Calculated properties

Formula & Symmetry & System & Theory & Remark & Result \\
\hline
monoclinic lanthanum palladium germanide La2PdGe2 & C2/m & - & DFT (r2SCAN) & - & electronic DOS in a window of about ±0.2 eV centered on the Fermi energy 0.501 states/eV per atom \\
tetragonal intermetallic Sc2ZrPd & P4/mmm & - & HISS & - & electronic DOS in a window of about ±0.2 eV centered on the Fermi energy 0.800 states/eV per atom; avg. Fermi velocity vF 3.472 10⁵ m/s \\
cubic gold zinc germanide AuZnGe & F-43m & (110) surface plane, 4.3 Å thick & r²SCAN+SOC & doubtful & electronic DOS in a window of about ±0.2 eV centered on the Fermi energy 0.416 states/eV per atom \\
intermetallic Fe4Al3 & - & film, in (001) orientation,, ≈10-Å-thick layer, film plane {100} in the underlying cubic frame, outermost Al exchanged for In & hybrid DFT (HSE06) & - & electronic DOS in a window of about ±0.2 eV centered on the Fermi energy 0.405 states/eV per atom; spin polarisation in the vicinity of the Fermi level -12.61 %; largest on-site spin moment 2.943 Bohr magnetons \\
orthorhombic intermetallic PtNiCu3 & Imm2 & (110) surface plane, 6.3 Å thick & hybrid DFT (HSE06) & - & electronic DOS in a window of about ±0.2 eV centered on the Fermi energy 0.380 states/eV per atom \\
TiTaGe & I4/mmm & (001) surface, 14.1 Å film & DFT (r2SCAN) & - & electronic DOS in a window of about ±0.2 eV centered on the Fermi energy 0.602 states/eV per atom \\
tetragonal intermetallic CaPdCuGa2 & I-4m2 & (100) surface plane, 4.2 Å thick & DFT (PBEsol) & - & electronic DOS in a window of about ±0.2 eV centered on the Fermi energy 0.551 states/eV per atom \\
trigonal intermetallic RhCoNiAl3 & P3m1 & (11-20) surface plane, 8.2 Å thick & DFT (PBEsol) & - & electronic DOS in a window of about ±0.2 eV centered on the Fermi energy 0.438 states/eV per atom; largest on-site spin moment 0.000 Bohr magnetons \\
intermetallic Hf2Au3Cu & - & film, in (110) orientation,, ca. 7 Å thick, outermost gold exchanged for silver & DFT (PBEsol) & - & electronic DOS in a window of about ±0.2 eV centered on the Fermi energy 0.713 states/eV per atom \\
tetragonal intermetallic Pd3NiCu2 & P4/mmm & (110) surface plane, 6.2 Å thick & HISS & - & electronic DOS in a window of about ±0.2 eV centered on the Fermi energy 0.180 states/eV per atom; spin polarisation in the vicinity of the Fermi level -9.97 %; largest on-site spin moment 1.659 Bohr magnetons \\
orthorhombic intermetallic Sc5Bi & Cmmm & (010) surface plane, 20.9 Å thick & DFT (PBEsol) & - & electronic DOS in a window of about ±0.2 eV centered on the Fermi energy 1.911 states/eV per atom \\
orthorhombic intermetallic Sc2Pt5Zn & Pbam & (100) surface plane, 13.9 Å thick & OFR2 & - & electronic DOS in a window of about ±0.2 eV centered on the Fermi energy 0.305 states/eV per atom \\
orthorhombic tungsten aluminum oxide WAlO4 & Cmmm & (010) surface plane, 13.3 Å thick & DFT-LDA & - & electronic DOS in a window of about ±0.2 eV centered on the Fermi energy 0.360 states/eV per atom \\
FePt8 & - & (100) film, about 8 Å thick ({110} on the underlying cubic axes) & DFT (r2SCAN) & - & electronic DOS in a window of about ±0.2 eV centered on the Fermi energy 1.019 states/eV per atom; spin polarisation in the vicinity of the Fermi level -15.59 %; largest on-site spin moment 3.482 Bohr magnetons \\
AgIn8 & I4/mmm & (101) surface, 8.2 Å film & HSE03 & doubtful & electronic DOS in a window of about ±0.2 eV centered on the Fermi energy 0.281 states/eV per atom \\
trigonal strontium gallium silicide SrGa2Si2 & P-3m1 & (11-20) surface plane, 6.3 Å thick & DFT (r2SCAN) & - & electronic DOS in a window of about ±0.2 eV centered on the Fermi energy 0.240 states/eV per atom \\